HfO⁺ + Br dissociation pathway of isolated HfOBr⁺; ωB97M-V//ωB97X-D3(BJ) (remark: not checked against measurements); 0 K dissociation energy: 3.84 eV
SiHBr on a C54 TiSi2(131) surface terminated by both Si and Ti atoms (indexed with a < b < c); optB88-vdW//rev-vdW-DF2 (remark: the same calculation in rev-vdW-DF2 missed its lab check; some starts fell apart, so it may be short-lived); formation energy relative to SiH4(g), HBr(g) and H2(g): -2.40 eV
BH2 adsorbed on Mo(110) precovered with 1.7 (CH3)3CN per nm², 1.75 nm² cell; rev-vdW-DF2 (remark: this method missed its lab check on clean surfaces; the clean surface's cell may differ in width); change in adsorbate binding energy from the clean surface (positive = weakened, negative = strengthened): -0.09 eV
In-Zn-O in the amorphous phase (In:Zn at. ratio 5:1), O atom (bonded to 3 In and 1 Zn at 1.95 to 2.43 Å), defect-free, quenched sample 1; LAK on r2SCAN geometries (remark: such values missed their lab check; a learned potential made the glass); ¹⁷O quadrupole coupling C_Q (eQV_zz/h): 3.45 MHz
the reaction cyclo[CCHCHCHCH]* → CHCHCHCHC* on Ir(111); rev-vdW-DF2; dTS(C–C) of the breaking bond: 2.00 Å; magnitude of the TS imaginary frequency with the slab atoms held fixed: 359 cm⁻¹; net Bader charge of the adsorbate at the transition state: -0.39 e; zero-point energy correction to the forward activation energy: -0.06 eV
α-quartz SiO2, B(Si); r2SCAN with HSE06 band edges + a polaron self-interaction correction (remark: the host's gap may be too narrow; this method missed its lab check); (0/1-) acceptor level above the valence band: 2.91 eV; (0/1-) acceptor level below the conduction band: 4.88 eV
the 180° domain wall on (31-40) in wurtzite ZnS, an IDB* with a kink every 3½ cells, whose step moves those kinks, at -2% biaxial strain across the polar axis; r2SCAN+rVV10; mean Zn bond length in the bulk-like region of a domain: 2.306 Å; avg. Zn bond length, DW region: 2.300 Å; mean bond length lav of Zn at the top of the barrier to domain-wall motion: 2.297 Å
In-Ga-O in the amorphous phase (In:Ga at. ratio 3:1), O atom (bonded to 2 In and 2 Ga; to 2 In and 1 Ga without the defect; 2.37 Å from the defect) at interstitial H (charge -1; as H on metal; nearest metals In at 1.8 Å, In at 1.9 Å, Ga at 2.8 Å, Ga at 3.0 Å and Ga at 3.7 Å); LAK on r2SCAN geometries (remark: such values missed their lab check; a learned potential made the glass; usually not the lowest form at this charge); ¹⁷O quadrupole coupling C_Q (eQV_zz/h): -1.40 MHz
gas-phase dissociation MoCpMe(CO) → MoCp(CO) + CH3; ωB97M-V//ωB97X-D3(BJ) (remark: not checked against measurements; a ground state's spin is unsure); 0 K bond dissociation energy: 2.47 eV
NiAl (Pm-3m), under a constant hydrostatic pressure of 4 GPa, in tension along [100], other stresses relaxed, stress and strain counted from the hydrostatic state; r2SCAN meta-GGA; relative change in volume ΔV/V0 under 15% tensile strain: 2.5 %; relative change in volume ΔV/V0 under 17.5% tensile strain: 2.9 %; relative change in volume ΔV/V0 under 20% tensile strain: 3.4 %; relative change in volume ΔV/V0 under 22.5% tensile strain: 3.8 %; relative change in volume ΔV/V0 under 25% tensile strain: 4.3 %; relative change in volume ΔV/V0 under 27.5% tensile strain: 5.1 %
reaction Co(PF3)* → Co* + PF3* on Al/Co-terminated CoAl(110); RPBE//rev-vdW-DF2 (remark: this method puts whole depositions too far uphill; may include the slab's own magnetism; the program warned about an electronic state); reaction energy with each species adsorbed separately: -0.80 eV
single gas-phase pair of neutral Br and Lu atoms, lowest electronic state found, head-on collision, by centre-of-mass energy; scalar-relativistic PBE0 (remark: not checked against measurements); r_min at 1000 eV: 0.673 Å; r_min at 3000 eV: 0.4966 Å
Cu(hfac)2 adsorbed on Al-terminated θ-CuAl2(001) precovered with 2.7 C2H5 per nm², 1.83 nm² cell, hfac: hexafluoroacetylacetonate; optB88-vdW//rev-vdW-DF2 (remark: the same calculation in rev-vdW-DF2 missed its lab check on clean surfaces; the surface itself rearranges; it may split as it lands); adsorption energy (negative values indicate binding): -6.35 eV
β-Si3N4 (P63/m), Sb(Si), net spin 1 μB at charge 0 and 0 μB at charge -1, in a metastable form at charge -1; DD-r2SCAN (remark: one charge is never the lowest (negative U)); generalised configuration coordinate offset ΔQ between the 0 and -1 charge states: 2.53 amu^½ Å; largest single-atom relaxation between charge states 0 and -1: 0.29 Å
pristine Ru(0001), C atom (bonded to 2 H, N and C; C-N 1.47 Å, C-C 1.52 Å; one of 3 alike) of intact adsorbed Hf(NEtMe)4, coverage 0.63 per nm²; r2SCAN+rVV10; minimum C–H bond length: 1.08 Å; maximum bond distance r_max(C–H): 1.13 Å; Δz above the uppermost heavy atom of the adsorbate-free surface: 2.6 Å
an N dangling bond (backed by two Si) near the interface of Si3N4 on the polar faces of GaN, 1.8 Å into the amorphous Si3N4 from interface 2, the N face, (000-1), of GaN against Si3N4, total charge 0, reaction: among the atoms of N• + H2, a step that breaks N-H and N-H and forms N-H; r2SCAN meta-GGA (remark: one path at one site in one model; a more direct path may be much lower; more than one step, with one saddle converged; the products have a lower arrangement; only H's modes are counted; not checked against measurements); ZPE correction to the forward barrier (H): -0.177 eV; ZPE correction to the forward barrier (D): -0.125 eV; zero-point shift of the backward barrier, protium: 0.006 eV; change in reverse barrier height due to zero-point energy, D case: 0.004 eV; zero-point energy contribution to ΔE of reaction, with hydrogen: -0.182 eV; ZPE correction to the reaction energy (D): -0.129 eV
zinc-blende InP (F-43m), Nb on In's site, charge +2, no free-carrier scattering, 1e20 defects/cm³, 300 K, relaxation-time approximation; r2SCAN + T-matrix and Boltzmann transport (remark: this method missed its lab check on dopants that give free carriers; the defect's scattering is probably a little low); phonon frequency f_50 at 50% of the accumulated κph: 1.1 THz; phonon mean free path Λ corresponding to a normalized cumulative thermal conductivity of 50%: 410 nm
dissociative electron attachment to gas-phase ZrCl3(OAc) yielding Cl⁻ and ZrCl2(OAc); r2SCAN-D4//ωB97X-D3(BJ) (remark: not checked against measurements); thermodynamic threshold energy at 0 K: 1.22 eV
a free-standing (110) film of 6 cation layers cut from rock salt (Fm-3m) AlN, bare; HSE06 on r2SCAN+rVV10 geometries (remark: this method missed its lab check; the k-mesh can miss a band edge); bulk-referenced ionization potential (average of the two surfaces): 5.93 eV
single gas-phase pair of neutral N and Al atoms, lowest electronic state found, relative to the separate atoms; scalar-relativistic PBE0 (remark: not checked against measurements); two-body interaction energy at 0.7 Å separation: 88.67 eV; two-body interaction energy at 0.8 Å separation: 57.14 eV; two-body interaction energy at 0.9 Å separation: 37.16 eV; two-body interaction energy at 1 Å separation: 23.18 eV; two-body interaction energy at 1.1 Å separation: 13.25 eV; two-body interaction energy at 1.2 Å separation: 6.572 eV
Si32C16O48H32 model of organosilicate glass (SiCOH) in which one bridge in four is CH2, reaction Si-C + H2 → Si-H + H-C of one molecule with one Si-C bond, at one 1.88 Å bond picked for a low transition state, with the attacked Si bonded to 1 O and 3 C, and the leaving C to 2 H and 2 Si at angles of 107°, 108° and 117° to the bond; r2SCAN+rVV10 (remark: the glass is a bond-switching model); ZPVE contribution to the reactant-complex energy (w.r.t. the infinitely separated molecule and glass): 0.10 eV; ZPE correction to ΔE_rxn (relative to the separated gas molecule and glass): 0.29 eV
gaseous TiCl3(NHtBu)⁺, doublet, cation of: (tert-butylamido)trichlorotitanium; ωB97X-D3(BJ) (remark: the ion is at best metastable); zero-point vibrational energy: 3.876 eV
H/Pd(111) with 22.9 H atoms nm⁻² adsorbed on the originally clean surface, 0.79 nm² cell; r2SCAN+rVV10 (remark: its electronic state is in doubt; r2SCAN+rVV10's magnetism here may be an artefact; this method missed its lab check on level shifts); work function: 5.47 eV; ΔWF vs. unmodified surface: 0.21 eV
amorphous HfO2 with 6.7 OH per nm², chlorotrimethylsilane adsorbed, 1.19 nm² cell; rev-vdW-DF2//r2SCAN+rVV10 (remark: not checked against measurements; one patch of a glass that a learned potential made); molecular adsorption energy (negative if bound): -0.71 eV